Crystal	Method	Remark	Result	measured
InxGa1−xSb (x = 0.3125)/InxAl1−xSb (x = 0.375) interface on In0.25Al0.75Sb(001)	HSE06 + SOC	-	conduction band offset E_c(In0.375Al0.625Sb) − E_c(In0.3125Ga0.6875Sb) 0.729 eV; valence band offset E_v(In0.3125Ga0.6875Sb) − E_v(In0.375Al0.625Sb) 0.264 eV; calculated band gap E_g of In0.3125Ga0.6875Sb 0.255 eV; calculated band gap E_g of In0.375Al0.625Sb 1.25 eV	-
InxGa1−xP (x = 0.25)/AlAs interface on Al0.6875Ga0.3125As(001)	HSE06 + SOC	-	conduction band offset E_c(AlAs) − E_c(In0.25Ga0.75P) -0.103 eV; valence band offset E_v(In0.25Ga0.75P) − E_v(AlAs) 0.198 eV; calculated band gap E_g of In0.25Ga0.75P 1.89 eV; calculated band gap E_g of AlAs 1.99 eV	-
In0.25Ga0.75As0.25Sb0.75/In0.0625Ga0.9375As0.375Sb0.625 interface on GaSb(001)	HSE06 + SOC	-	conduction band offset E_c(In0.0625Ga0.9375As0.375Sb0.625) − E_c(In0.25Ga0.75As0.25Sb0.75) -0.0603 eV; valence band offset E_v(In0.25Ga0.75As0.25Sb0.75) − E_v(In0.0625Ga0.9375As0.375Sb0.625) 0.00163 eV; calculated band gap E_g of In0.25Ga0.75As0.25Sb0.75 0.323 eV; calculated band gap E_g of In0.0625Ga0.9375As0.375Sb0.625 0.264 eV	-
AlxGa1−xAs (x = 0.6875)/Al0.625Ga0.375As0.6875P0.3125 interface on AlAs0.6875P0.3125(001)	HSE06 + SOC	-	conduction band offset E_c(Al0.625Ga0.375As0.6875P0.3125) − E_c(Al0.6875Ga0.3125As) -0.0253 eV; valence band offset E_v(Al0.6875Ga0.3125As) − E_v(Al0.625Ga0.375As0.6875P0.3125) 0.136 eV; calculated band gap E_g of Al0.6875Ga0.3125As 1.88 eV; calculated band gap E_g of Al0.625Ga0.375As0.6875P0.3125 1.99 eV	-
AlxGa1−xSb (x = 0.25)/Al0.1875Ga0.8125As0.125Sb0.875 interface on InAs(110)	HSE06 + SOC	-	conduction band offset E_c(Al0.1875Ga0.8125As0.125Sb0.875) − E_c(Al0.25Ga0.75Sb) -0.241 eV; valence band offset E_v(Al0.25Ga0.75Sb) − E_v(Al0.1875Ga0.8125As0.125Sb0.875) 0.0501 eV; calculated band gap E_g of Al0.25Ga0.75Sb 0.908 eV; calculated band gap E_g of Al0.1875Ga0.8125As0.125Sb0.875 0.717 eV	-
SrxPb1−xTiO3 (x = 0.5)/PbTiO3 interface on Sr0.5Pb0.5TiO3(001)	a dielectric-dependent hybrid + SOC	this method failed a lab check: barrier for electrons	conduction band offset E_c(PbTiO3) − E_c(Sr0.5Pb0.5TiO3) -0.0876 eV	-
HgxZn1−xSe (x = 0.1875)/ZnS1−xSex (x = 0.75) interface on GaAs(001)	HSE06 + SOC	-	conduction band offset E_c(ZnS0.25Se0.75) − E_c(Hg0.1875Zn0.8125Se) 0.516 eV; valence band offset E_v(Hg0.1875Zn0.8125Se) − E_v(ZnS0.25Se0.75) 0.248 eV; calculated band gap E_g of Hg0.1875Zn0.8125Se 1.66 eV; calculated band gap E_g of ZnS0.25Se0.75 2.42 eV	-
β-AlGaO3/β-Al1.5Ga0.5O3 on β-Al0.5Ga1.5O3(001)	a dielectric-dependent hybrid + SOC	-	conduction band offset E_c(β-Al1.5Ga0.5O3) − E_c(β-AlGaO3) 0.350 eV; calculated band gap E_g of β-AlGaO3 6.19 eV; calculated band gap E_g of β-Al1.5Ga0.5O3 6.75 eV	-
InAs/AlAs interface on In0.498Ga0.502As(001)	HSE06 + SOC	-	conduction band offset E_c(AlAs) − E_c(InAs) 0.791 eV; valence band offset E_v(InAs) − E_v(AlAs) 0.557 eV; calculated band gap E_g of InAs 0.317 eV; calculated band gap E_g of AlAs 1.67 eV	-
β-(InxGa1−x)2O3 (x = 0.125)/β-Al0.75In0.5Ga0.75O3 interface on β-Ga2O3(−201)	a dielectric-dependent hybrid + SOC	-	conduction band offset E_c(β-Al0.75In0.5Ga0.75O3) − E_c(β-In0.25Ga1.75O3) 0.247 eV; calculated band gap E_g of β-In0.25Ga1.75O3 4.87 eV; calculated band gap E_g of β-Al0.75In0.5Ga0.75O3 4.97 eV	-
InAs1−xPx (x = 0.375)/InP interface on InP(110)	HSE06 + SOC	-	conduction band offset E_c(InP) − E_c(InAs0.625P0.375) 0.233 eV; valence band offset E_v(InAs0.625P0.375) − E_v(InP) 0.425 eV; calculated band gap E_g of InAs0.625P0.375 0.726 eV; calculated band gap E_g of InP 1.38 eV	-
GaSb/Hg0.375Cd0.5Mg0.125Se interface on GaSb(110)	HSE06 + SOC	this method failed a lab check: barrier for electrons	conduction band offset E_c(Hg0.375Cd0.5Mg0.125Se) − E_c(GaSb) -0.895 eV	-
GaAs/Al0.5Ga0.5As on GaAs(001)	HSE06 + SOC	-	conduction band offset E_c(Al0.5Ga0.5As) − E_c(GaAs) 0.362 eV; valence band offset E_v(GaAs) − E_v(Al0.5Ga0.5As) 0.290 eV; calculated band gap E_g of GaAs 1.30 eV; calculated band gap E_g of Al0.5Ga0.5As 1.96 eV	the interface of GaAs with Ga0.5Al0.5As: valence band offset = 210 meV (GaAs's edge is the higher, deduced from modulation-doped p-channel heterojunction)
Si/Si1−xGex (x = 0.25) interface on Si0.25Ge0.75(001)	HSE06 + SOC	-	conduction band offset E_c(Si0.75Ge0.25) − E_c(Si) 0.198 eV; valence band offset E_v(Si) − E_v(Si0.75Ge0.25) -0.122 eV; calculated band gap E_g of Si 0.627 eV; calculated band gap E_g of Si0.75Ge0.25 0.704 eV	the interface of Si with Si0.75Ge0.25: conduction band offset = 0 eV (in size, film, strained, on unstrained Si (y = 0), error 60 meV, in situ x-ray photoemission); the interface of Si0.75Ge0.25 with Si: valence band offset = 0.13 eV (Si0.75Ge0.25's edge is the higher)
ZnxCd1−xSe (x = 0.8125)/ZnxMg1−xSe (x = 0.8125) interface on Zn0.8125Mg0.1875Se(001)	HSE06 + SOC	-	conduction band offset E_c(Zn0.8125Mg0.1875Se) − E_c(Zn0.8125Cd0.1875Se) 0.227 eV; valence band offset E_v(Zn0.8125Cd0.1875Se) − E_v(Zn0.8125Mg0.1875Se) 0.189 eV; calculated band gap E_g of Zn0.8125Cd0.1875Se 2.07 eV; calculated band gap E_g of Zn0.8125Mg0.1875Se 2.49 eV	-
In0.3125Ga0.6875As0.75Sb0.25/InAs interface on GaSb(001)	HSE06 + SOC	-	conduction band offset E_c(InAs) − E_c(In0.3125Ga0.6875As0.75Sb0.25) -0.172 eV; valence band offset E_v(In0.3125Ga0.6875As0.75Sb0.25) − E_v(InAs) 0.352 eV; calculated band gap E_g of In0.3125Ga0.6875As0.75Sb0.25 0.0826 eV; calculated band gap E_g of InAs 0.263 eV	-
MgS1−xTex (x = 0.5)/ZnTe interface on ZnTe(001)	HSE06 + SOC	-	conduction band offset E_c(ZnTe) − E_c(MgS0.5Te0.5) -0.0271 eV; valence band offset E_v(MgS0.5Te0.5) − E_v(ZnTe) -0.935 eV; calculated band gap E_g of MgS0.5Te0.5 2.95 eV; calculated band gap E_g of ZnTe 1.99 eV	-
GaN/In0.25Al0.375Ga0.375N interface on GaN(10−10)	HSE06 + SOC	-	conduction band offset E_c(In0.25Al0.375Ga0.375N) − E_c(GaN) -0.256 eV; calculated band gap E_g of GaN 3.22 eV; calculated band gap E_g of In0.25Al0.375Ga0.375N 2.95 eV	-
SrHf0.75Ti0.25O3/Ba0.5Sr0.5Zr0.75Sn0.25O3 on SrHf0.75Ti0.25O3(001)	a dielectric-dependent hybrid + SOC	this method failed a lab check: barrier for electrons	conduction band offset E_c(Ba0.5Sr0.5Zr0.75Sn0.25O3) − E_c(SrHf0.75Ti0.25O3) 1.01 eV	-
Si1−xGex (x = 0.34375)/Si1−xGex (x = 0.0625) interface on Si0.75Ge0.25(110)	HSE06 + SOC	-	conduction band offset E_c(Si0.9375Ge0.0625) − E_c(Si0.65625Ge0.34375) -0.140 eV; valence band offset E_v(Si0.65625Ge0.34375) − E_v(Si0.9375Ge0.0625) 0.219 eV; calculated band gap E_g of Si0.65625Ge0.34375 0.975 eV; calculated band gap E_g of Si0.9375Ge0.0625 1.06 eV	-
In0.625Ga0.375As0.5P0.5/In0.4375Al0.5Ga0.0625As interface on InP(001)	HSE06 + SOC	-	conduction band offset E_c(In0.4375Al0.5Ga0.0625As) − E_c(In0.625Ga0.375As0.5P0.5) 0.314 eV; valence band offset E_v(In0.625Ga0.375As0.5P0.5) − E_v(In0.4375Al0.5Ga0.0625As) 0.101 eV; calculated band gap E_g of In0.625Ga0.375As0.5P0.5 0.980 eV; calculated band gap E_g of In0.4375Al0.5Ga0.0625As 1.40 eV	-
In0.25Ga0.75As/In0.25Al0.1875Ga0.5625As on GaAs(001)	HSE06 + SOC	-	conduction band offset E_c(In0.25Al0.1875Ga0.5625As) − E_c(In0.25Ga0.75As) 0.210 eV; valence band offset E_v(In0.25Ga0.75As) − E_v(In0.25Al0.1875Ga0.5625As) 0.105 eV; calculated band gap E_g of In0.25Ga0.75As 0.950 eV; calculated band gap E_g of In0.25Al0.1875Ga0.5625As 1.26 eV	-
K0.5Na0.5TaO3/Ba0.5Sr0.5GeO3 on CaSnO3(001)	a dielectric-dependent hybrid + SOC	this method failed a lab check: barrier for electrons	conduction band offset E_c(Ba0.5Sr0.5GeO3) − E_c(K0.5Na0.5TaO3) -2.24 eV	-
AlN/AlxGa1−xN (x = 0.375) interface on GaN(0001)	HSE06 + SOC	-	conduction band offset E_c(Al0.375Ga0.625N) − E_c(AlN) -0.944 eV; calculated band gap E_g of AlN 5.08 eV; calculated band gap E_g of Al0.375Ga0.625N 3.88 eV	-